Simulation summary

When the (110) surface of GaAl2P3 [Cmc21] (7.6 Å film) is calculated with rMGGAC (remark: doubtful: the run may have ended in a false, metastable or unconverged electronic or spin state), the conduction band minimum below the vacuum level is 3.65 eV.
When a (110) film of MgF2 (≈10 Å thick, F → Cl substitution at the outermost F sites) is calculated with DFT-LDA, the conduction band minimum below the vacuum level is 4.05 eV.
When the (110) surface plane of ordered Ga0.2Al0.8N [I4/m] (18.3 Å thick film) is calculated with GGA-PBEsol, the conduction band minimum below the vacuum level is 2.70 eV.
When a sheet of Hf4S5SeTe2 [Pm] (1 layer) is calculated with HSE06+D3, the conduction band minimum below the vacuum level is 4.74 eV.
We ran GGA-PBEsol on the (010) surface plane of CdAs2 [P21/c] (8.0 Å thick film) and found that its conduction band minimum below the vacuum level is 4.40 eV.
When the (110) surface plane of Cs2RuCl6 [Fm-3m] (3.6 Å thick film) is calculated with r2SCAN+D3(BJ), the conduction band minimum below the vacuum level is 5.29 eV.
We ran r²SCAN on the (100) surface of Sn4GeTe5 [I4] (4.9 Å film) and found that its conduction band minimum below the vacuum level is 3.91 eV.
When the (110) surface of MgHgTe2 [I-42d] (13.7 Å film) is calculated with r2SCAN+D3(BJ), the conduction band minimum below the vacuum level is 3.90 eV.
When the (001) surface of LiGdO2 [Pnma] (7.9 Å film) is calculated with GGA-PBEsol, the conduction band minimum below the vacuum level is 2.38 eV.
When the (100) surface of Ca2AsH [P4/nmm] (8.7 Å film) is calculated with HSE, the conduction band minimum below the vacuum level is 1.31 eV.
When the (100) surface plane of HgP2 [Pna21] (19.6 Å thick film) is calculated with GGA-PBEsol, the conduction band minimum below the vacuum level is 3.63 eV.
When the (010) surface plane of MgHgZnTe3 [Cm] (4.5 Å thick film) is calculated with PBEsol+D3, the conduction band minimum below the vacuum level is 3.25 eV.